Calculated properties

We ran PBEsol on rescaled r²SCAN geometries on a free-standing 1.83 nm thick (100) film of Al2Sc (space group Fd-3m) (19 atomic layers, both faces Al-terminated) (remark: this method missed its lab check on elements' work functions) and found that its electron work function is 4.30 eV.
When an isolated [110] wire in vacuum, 2.29 nm in diameter, of cubic Ag (space group Fm-3m) (69-atom repeat unit) is calculated with RPBE on rescaled r²SCAN geometries (remark: this method missed its lab check on elements' work functions), the electron work function is 4.06 eV.
We ran rev-vdW-DF2//r²SCAN+rVV10 on N-adsorbed Ir(100) (θ = 3.4 N/nm², initially adsorbate-free surface) (in-plane supercell area: 1.18 nm2) (remark: a rebuilt layer, which a real surface needn't reach; r2SCAN+rVV10 missed its lab check on level shifts) and found that its E_vac − E_F is 5.70 eV and its work function change relative to the unmodified surface is -0.11 eV.
We ran rev-vdW-DF2//r²SCAN+rVV10 on F-adsorbed Au(100) (θ = 23.8 F/nm², initially adsorbate-free surface) (in-plane supercell area: 1.34 nm2) (remark: a rebuilt layer, which a real surface needn't reach; r2SCAN+rVV10 missed its lab check on level shifts) and found that its E_vac − E_F is 7.72 eV and its work function change relative to the unmodified surface is 2.41 eV.
We ran RPBE//r²SCAN+rVV10 on initially bare Si-Co-Si-trilayer-terminated CoSi2(111) after adsorption of 3.6 S per nm² (in-plane supercell area: 1.10 nm2) (remark: a rebuilt layer, which a real surface needn't reach) and found that its E_vac − E_F is 5.07 eV and its work function change relative to the unmodified surface is 0.02 eV.
When a free-standing 1.25 nm thick (110) film of OsSi (space group Pm-3m) (6 atomic layers) is calculated with PBEsol on rescaled r²SCAN geometries (remark: this method missed its lab check on elements' work functions), the electron work function is 5.12 eV.
When an adlayer of MeCp on Al-terminated D023-ZrAl3(110) (1.47 nm² cell) is calculated with rev-vdW-DF2, the work function at an adsorbate density of 0.7 nm⁻² is 3.95 eV, the mean atoms-in-molecules (Bader) net charge per adsorbate at 0.7 per square nanometre is -0.80 e, the work function at an adsorbate density of 1.4 nm⁻² is 3.90 eV, the mean atoms-in-molecules (Bader) net charge per adsorbate at 1.4 per square nanometre is -0.81 e, the work function at an adsorbate density of 2.0 nm⁻² is 3.82 eV and the mean atoms-in-molecules (Bader) net charge per adsorbate at 2.0 per square nanometre is -0.80 e.
We ran RPBE//r²SCAN+rVV10 on initially bare Ta(110), after adsorbing 1.1 Cl per nm² (0.92 nm² cell) (remark: r2SCAN+rVV10 missed its lab check on level shifts) and found that its E_vac − E_F is 4.48 eV and its work function change relative to the unmodified surface is -0.15 eV.
We ran RPBE//r²SCAN+rVV10 on initially bare NbN(100) after substitution of 1.3 N per nm², each by 3 Cl (in-plane supercell area: 0.78 nm2) and found that its E_vac − E_F is 5.06 eV and its work function change relative to the unmodified surface is 2.06 eV.
We ran r2SCAN meta-GGA on a suspended (111)-oriented film, 1.16 nm in thickness, of cubic TaC (tantalum carbide) (space group Fm-3m) (atomic layers: 9, termination: Ta on both faces) (remark: this method missed its lab check on elements' work functions) and found that its electron work function is 4.80 eV.
When a suspended (100)-oriented film, 1.1 nm in thickness, of tetragonal intermetallic CuAl2 (space group I4/mcm) (atomic layers: 11, termination: Al on both faces, as-cut spacing to next Al layer: 1.09 Å, adsorbate: ordered F on top face, coverage: 3.5 atoms/nm²) is calculated with r2SCAN meta-GGA (remark: this method missed its lab check on elements' work functions; partly reconstructed from the ideal cut), the work function Φ averaged over both faces is 4.96 eV.
When Br-adsorbed Mo(100) (θ = 10.1 Br/nm², initially adsorbate-free surface) (in-plane supercell area: 0.79 nm2) is calculated with rev-vdW-DF2//r²SCAN+rVV10 (remark: r2SCAN+rVV10 missed its lab check on level shifts; r2SCAN+rVV10's magnetism here may be an artefact), the E_vac − E_F is 4.77 eV and the work function change relative to the unmodified surface is 0.42 eV.
We ran RPBE//r²SCAN+rVV10 on Cl-adsorbed Rh(100) (θ = 10.5 Cl/nm², initially adsorbate-free surface) (in-plane supercell area: 1.15 nm2) (remark: r2SCAN+rVV10 missed its lab check on level shifts; r2SCAN+rVV10's magnetism here may be an artefact) and found that its E_vac − E_F is 5.29 eV and its work function change relative to the unmodified surface is 0.37 eV.
We ran RPBE on rescaled r²SCAN geometries on a suspended (110)-oriented film, 0.48 nm in thickness, of cubic intermetallic ScAl (space group Pm-3m) (2-layer slab) (remark: this method missed its lab check on elements' work functions) and found that its electron work function is 3.21 eV.
We ran RPBE on rescaled r²SCAN geometries on a suspended (0001)-oriented film, 0.7 nm in thickness, of hexagonal Ti (space group P6_3/mmc) (3-layer slab) (remark: this method missed its lab check on elements' work functions) and found that its electron work function is 4.09 eV.
We ran RPBE on rescaled PBEsol geometries on a suspended (111)-oriented film, 0.68 nm in thickness, of cubic Pt (space group Fm-3m) (3 atomic layers thick, top surface covered by an ordered oxygen overlayer at 7.5 atoms nm⁻²) (remark: this method missed its lab check on elements' work functions) and found that its work function Φ averaged over both faces is 5.77 eV.